We ran a photodiode's simulation (drift-diffusion, with HSE06's gap and carriers and r2SCAN+rVV10's spectrum) on InGeSe in R$\bar{3}$m and found that its photodiode f$_{3dB}$ is 84.70 GHz, its bandwidth-efficiency product (BEP) is 70.61 GHz, its saturation photocurrent density is 25213.4 A/cm² and its quantum efficiency at a wavelength of 850 nm is 83 %.

When Na2ZnGeO4 in Pc is calculated with a photodiode's simulation (drift-diffusion, with HSE06's gap and AMSET on r2SCAN's bands) (remark: for evenly absorbed light, since the calculation absorbs none), the photodiode f$_{3dB}$ is 0.68 GHz and the saturation photocurrent density is 187.7 A/cm².

We ran a photodiode's simulation (drift-diffusion, with HSE06's gap and AMSET on r2SCAN's bands) on NaSbP$_2$Se$_6$ in P2$_1$ and found that its photodiode f$_{3dB}$ is 0.21 GHz, its bandwidth-efficiency product (BEP) is 0.21 GHz, its saturation photocurrent density is 23.4 A/cm² and its quantum efficiency at a wavelength of 355 nm is 100 %.

We ran a photodiode's simulation (drift-diffusion, with HSE06's gap and carriers and r2SCAN's spectrum) on BeSiAsP in I2$_1$2$_1$2$_1$ (wavelength: 940, thickness: 600, diameter: 5, bias: 1.2, gap: HSE06, bands: hse06) (remark: for evenly absorbed light, since the calculation absorbs none) and found that its photodiode f$_{3dB}$ is 92.99 GHz and its saturation photocurrent density is 36383.2 A/cm².

We ran a photodiode's simulation (drift-diffusion, with HSE06's gap and AMSET on r2SCAN's bands) on LaTeI in Pnma (wavelength: 193, thickness: 2000, diameter: 50, bias: 3, gap: HSE06, bands: semilocal) and found that its photodiode f$_{3dB}$ is 0.36 GHz, its quantum efficiency at a wavelength of 193 nm is 100 %, its bandwidth-efficiency product (BEP) is 0.36 GHz and its saturation photocurrent density is 22.0 A/cm².

We ran a photodiode's simulation (drift-diffusion, with HSE06's gap and AMSET on r2SCAN's bands) on Mg2V2O7 in P-1 and found that its photodiode f$_{3dB}$ is 0.17 GHz, its bandwidth-efficiency product (BEP) is 0.17 GHz, its saturation photocurrent density is 16.5 A/cm² and its quantum efficiency at a wavelength of 193 nm is 100 %.

We ran a photodiode's simulation (drift-diffusion, with G0W0's gap and AMSET on r2SCAN's bands) on In$_2$Te$_2$S in Cc (wavelength: 405, thickness: 500, diameter: 20, bias: 1.2, gap: G0W0, bands: semilocal) and found that its photodiode f$_{3dB}$ is 31.31 GHz, its quantum efficiency at a wavelength of 405 nm is 100 %, its bandwidth-efficiency product (BEP) is 31.307 GHz and its saturation photocurrent density is 5082.1 A/cm².

We ran a photodiode's simulation (drift-diffusion, with HSE06's gap and AMSET on r2SCAN's bands) on BiLi$_3$O$_4$ in P2/c and found that its photodiode f$_{3dB}$ is 3.07 GHz, its bandwidth-efficiency product (BEP) is 3.07 GHz, its saturation photocurrent density is 269.7 A/cm² and its quantum efficiency at a wavelength of 248 nm is 100 %.

When PtLaBr in P$\bar{3}$m1 is calculated with a photodiode's simulation (drift-diffusion, with HSE06's gap and AMSET on r2SCAN's bands), the photodiode f$_{3dB}$ is 0.20 GHz, the bandwidth-efficiency product (BEP) is 0.20 GHz, the saturation photocurrent density is 23.5 A/cm² and the quantum efficiency at a wavelength of 530 nm is 100 %.

We ran a photodiode's simulation (drift-diffusion, with HSE06's gap and AMSET on r2SCAN's bands) on BiZrO4 in P-1 and found that its photodiode f$_{3dB}$ is 1.43 GHz, its bandwidth-efficiency product (BEP) is 1.43 GHz, its saturation photocurrent density is 226.0 A/cm² and its quantum efficiency at a wavelength of 193 nm is 100 %.

When sodium orthoplumbate in Cmcm (wavelength: 213, thickness: 1200, diameter: 40, bias: 3, gap: HSE06, bands: semilocal) is calculated with a photodiode's simulation (drift-diffusion, with HSE06's gap and AMSET on r2SCAN's bands), the photodiode f$_{3dB}$ is 7.078 GHz, the quantum efficiency at a wavelength of 213 nm is 100 %, the bandwidth-efficiency product (BEP) is 7.08 GHz and the saturation photocurrent density is 422.7 A/cm².

We ran a photodiode's simulation (drift-diffusion, with HSE06's gap and AMSET on r2SCAN's bands) on GaAcO$_3$ in Pm$\bar{3}$m (remark: for evenly absorbed light, since the calculation absorbs none) and found that its photodiode f$_{3dB}$ is 2.36 GHz and its saturation photocurrent density is 2249.9 A/cm².

We ran a photodiode's simulation (drift-diffusion, with HSE06's gap and carriers and r2SCAN+rVV10's spectrum) on InYSe$_3$ in Pnma (wavelength: 980, thickness: 1500, diameter: 20, bias: 2, gap: HSE06, bands: hse06) (remark: for evenly absorbed light, since the calculation absorbs none) and found that its photodiode f$_{3dB}$ is 0.69 GHz and its saturation photocurrent density is 191.9 A/cm².

We ran a photodiode's simulation (drift-diffusion, with HSE06's gap and carriers and r2SCAN+rVV10's spectrum) on BaAg4Te3 in P4/mmm and found that its photodiode f$_{3dB}$ is 5.332 GHz, its bandwidth-efficiency product (BEP) is 5.33 GHz, its saturation photocurrent density is 759.9 A/cm² and its quantum efficiency at a wavelength of 850 nm is 100 %.

We ran a photodiode's simulation (drift-diffusion, with HSE06's gap and AMSET on r2SCAN's bands) on scheelite-type silver pertechnetate and found that its photodiode f$_{3dB}$ is 0.15 GHz, its bandwidth-efficiency product (BEP) is 0.13 GHz, its saturation photocurrent density is 29.2 A/cm² and its quantum efficiency at a wavelength of 355 nm is 85 %.

We ran a photodiode's simulation (drift-diffusion, with HSE06's gap and AMSET on r2SCAN's bands) on indium telluride chloride in P2$_1$/c (remark: for evenly absorbed light, since the calculation absorbs none) and found that its photodiode f$_{3dB}$ is 0.30 GHz and its saturation photocurrent density is 82.0 A/cm².

We ran a photodiode's simulation (drift-diffusion, with HSE06's gap and AMSET on r2SCAN's bands) on arsenopyrite iron arsenide sulfide and found that its photodiode f$_{3dB}$ is 1.08 GHz, its bandwidth-efficiency product (BEP) is 1.08 GHz, its saturation photocurrent density is 134.6 A/cm² and its quantum efficiency at a wavelength of 670 nm is 100 %.

When xenotime erbium(III) phosphate (wavelength: 150, thickness: 2000, diameter: 50, bias: 5, gap: HSE06, bands: semilocal, shift: -2) is calculated with a photodiode's simulation (drift-diffusion from r2SCAN and HSE06, with an input set by hand) (remark: with an input set by hand), the photodiode f$_{3dB}$ is 1.10 GHz, the quantum efficiency at a wavelength of 150 nm is 100 %, the bandwidth-efficiency product (BEP) is 1.10 GHz and the saturation photocurrent density is 91.9 A/cm².

We ran a photodiode's simulation (drift-diffusion, with HSE06's gap and AMSET on r2SCAN's bands) on Rb8SnO6 in P63cm and found that its photodiode f$_{3dB}$ is 1.14 GHz, its bandwidth-efficiency product (BEP) is 1.14 GHz, its saturation photocurrent density is 43.6 A/cm² and its quantum efficiency at a wavelength of 193 nm is 100 %.

We ran a photodiode's simulation (drift-diffusion, with HSE06's gap and AMSET on r2SCAN's bands) on Li2ZrO3 in C2/m and found that its photodiode f$_{3dB}$ is 2.03 GHz, its bandwidth-efficiency product (BEP) is 2.03 GHz, its saturation photocurrent density is 565.5 A/cm² and its quantum efficiency at a wavelength of 193 nm is 100 %.

We ran a photodiode's simulation (drift-diffusion, with HSE06's gap and carriers and r2SCAN's spectrum) on ZnCd$_4$Se$_5$ in R3m (remark: for evenly absorbed light, since the calculation absorbs none) and found that its photodiode f$_{3dB}$ is 3.18 GHz and its saturation photocurrent density is 410.2 A/cm².

We ran a photodiode's simulation (drift-diffusion, with HSE06's gap and AMSET on r2SCAN's bands) on orpiment (arsenious sulfide) in P2$_1$/c and found that its photodiode f$_{3dB}$ is 1.58 GHz, its bandwidth-efficiency product (BEP) is 1.58 GHz, its saturation photocurrent density is 101.2 A/cm² and its quantum efficiency at a wavelength of 355 nm is 100 %.

When MgCd3Se4 in P-43m is calculated with a photodiode's simulation (drift-diffusion, with HSE06's gap and carriers and r2SCAN+rVV10's spectrum) (remark: for evenly absorbed light, since the calculation absorbs none), the photodiode f$_{3dB}$ is 8.63 GHz and the saturation photocurrent density is 2257.8 A/cm².

We ran a photodiode's simulation (drift-diffusion, with HSE06's gap and AMSET on r2SCAN's bands) on Al$_2$SrSe$_4$ in Cccm and found that its photodiode f$_{3dB}$ is 4.37 GHz, its bandwidth-efficiency product (BEP) is 4.37 GHz, its saturation photocurrent density is 386.1 A/cm² and its quantum efficiency at a wavelength of 213 nm is 100 %.